Q: What does DFT-HSE06 give for ZnAgAu2 (P4/mmm, #123) (under an applied pressure of 4 GPa) (remark: without LO-TO splitting)?
A: The top optical phonon is 179 cm-1.

Task: estimate the DFT-r2SCAN result for Ga2AlLa3Ca3Si3 (C2, #5).
Answer: mean distance from Ga to its 2 nearest neighbours 2.571 Å and mean distance from Al to its 2 nearest neighbours 2.557 Å

Q: What does evGW0@r²SCAN give for H4PbNCl3 (R3, #146)?
A: The theoretical band gap is 4.80 eV.

Q: What does DFT (LDA) give for Ga2CaAs2 (R-3m, #166)?
A: The theoretical band gap is 0.00 eV.

Q: What does DFT-PBEsol give for Ti8Si5C (I-4, #82)?
A: The bulk modulus is 146 GPa.

Q: What does DFT-r2SCAN give for AlGaIn2As3P (Cm, #8) (+2% (001) biaxial strain)?
A: The volume is 25.4 Å³/atom.

Q: What does PET-MAD-S 1.6 (machine-learned potential) give for ZnTi5 (P-6m2)?
A: The volume is 17.0 Å³/atom.

Task: estimate the PET-OMAD-S+D3(BJ) (machine-learned potential) result for Ca2SrNSb (P4/mmm, #123).
Answer: shear modulus (Hill average) 53.18 GPa, Young's modulus (Hill average) 123.7 GPa, elastic constant C11 136.9 GPa, elastic constant C12 31.73 GPa, elastic constant C13 19.84 GPa and elastic constant C33 135.3 GPa

Task: estimate the DFT-r2SCAN result for Zn3CaO4 (P-43m, #215).
Answer: energy of formation -1.93 eV/atom

Q: What does DFT-HSE06 give for GeHgS2 (P-3m1, #164)?
A: The theoretical band gap is 0.00 eV.

Task: estimate the optB88-vdW result for GaIn3Se2S2 (Cm, #8).
Answer: hole mass (harmonic mean over directions) 0.390 m_e

Q: What does r²SCAN+D3(BJ)-ATM give for Mo3V2 (R-3m, #166)?
A: The theoretical band gap is 0.00 eV.